bare Au(111), reaction H2O → OH* + H* (dissociative adsorption), 1.16 nm² cell by transition-state theory on rev-vdW-DF2//r²SCAN+rVV10 (remark: r2SCAN+rVV10 missed its lab check on barriers) → common logarithm of the rate constant in s⁻¹ for the adsorbed reactant to cross the barrier at 300 °C -3.4
Pb₂ZrTiO₆ [No. 160], point defect Al_Ti by r²SCAN → QTAIM charge of the Al atom with the defect in the +1 charge state 2.60 e
amorphous oxide of In and Zn in the atomic ratio 1:3, Zn atom (bonded to 4 O; to 5 O without the defect; 2.01 Å from the defect) at an O vacancy with one H 2.4 Å away (charge -1; as H on metal; the missing O was bonded to 1 In and 3 Zn; the metals nearest to the vacant site are In at 1.7 Å, Zn at 1.8 Å, Zn at 2.0 Å, Zn at 2.3 Å and In at 3.3 Å) by r²SCAN (remark: such values missed their lab check; a learned potential made the glass; it may ionize in a larger cell; metals trap two of the electrons, and in HSE06 such forms are almost never as stable as charge +1) → electric quadrupole interaction constant C_Q(⁶⁷Zn) -18.1 MHz, ηQ 0.69
amorphous mixed oxide of indium, gallium and zinc in the atomic proportions 3:1:1, In atom (bonded to 5 O; 3.62 Å from the defect) at an O vacancy holding one H (charge +1; as H on metal; the missing O was bonded to 3 In; nearest metals In at 2.0 Å, In at 2.1 Å, In at 2.3 Å, Zn at 2.8 Å and Ga at 3.3 Å) by r²SCAN (remark: not checked against measurements; a learned potential made the glass; includes a lasting rearrangement of the glass; without the cell's charged background, about 0.2 eV higher per unit of positive charge; with the core hole its sign may differ) → In 1s binding energy shift in the initial-state approximation, relative to the In mean in the pristine film -0.02 eV, In 1s binding energy shift in the initial-state approximation, relative to the same atom without the defect -0.09 eV
wurtzite GaN [P63mc], In on Ga's site next to Mn on Ga's site, charge 0, spin 2, about Cs symmetry, nucleus: Ga with 4 N at 1.94 to 1.95 Å, 3.15 Å from the atom with the most spin, mean of 2 alike by PBEsol on HSE06 geometries → nuclear quadrupole coupling constant (NQCC) of gallium-69 -2.58 MHz, spin density integrated over the atom's Voronoi cell 0.013 electrons
sinoite (Si₂N₂O), point defect Cu_Si, charge -3, atom: N with 2 Si at 1.62 to 1.63 Å and 1 Cu at 1.95 Å, 2.0 Å from the defect by PBEsol ΔSCF on r²SCAN geometries (remark: such values missed their lab check) → EB(N 1s) − EB(N 1s, perfect crystal) -3.70 eV
ordered Hf₀.₅Zr₀.₅O₂ [No. 7], V_O-Y_Zr associate, polar orthorhombic phase, Hf and Zr in alternate (001) planes, charge 0, spin 1/2, on the O site with 1 Hf and 2 Zr at a mean 2.11 Å, about C1 symmetry, nucleus: Hf with 7 O at 2.04 to 2.27 Å, 3.52 Å from the atom with the most spin by HSE (remark: the isotropic part lacks core polarization) → principal component of A(¹⁷⁷Hf) with the smallest absolute value 17.9 MHz, intermediate-magnitude principal value of the ¹⁷⁷Hf hyperfine tensor 18.5 MHz, hafnium-177 hyperfine interaction tensor eigenvalue farthest from zero 20.0 MHz
Si [No. 227], ordered alloy formed by replacing 1 out of every 16 Si atoms with Ti, neutral Si15Ti cell of symmetry F-43m, in shear on (111) along [11-2], other stresses relaxed by GGA-PBEsol (remark: the structure may change to another form before the highest stress) → shear component of the Cauchy stress at an imposed shear strain of 15.8% 3.94 GPa